Calculated properties

Compound	Case	Method	Result
zinc-blende GaAs	interstitial C	DD-RSH-CAM	nearest-neighbour distance d_NN of C (neighbour: As), charge +1 1.90 Å; nearest-neighbour distance d_NN of C (neighbour: As), charge 0 1.83 Å; nearest-neighbour distance d_NN of C (neighbour: As), charge -1 1.87 Å
CuAu-I GaAlAs2	C atom occupying an Al lattice site, ordered phase of the alloy	HSE	nearest-neighbour distance d_NN of C (neighbour: As), charge +1 2.09 Å; off-centre displacement of the C atom at charge +1 0.01 Å; nearest-neighbour distance d_NN of C (neighbour: As), charge 0 2.14 Å; off-centre displacement of the C atom at charge 0 0.01 Å; nearest-neighbour distance d_NN of C (neighbour: As), charge -1 1.99 Å; off-centre displacement of the C atom at charge -1 1.14 Å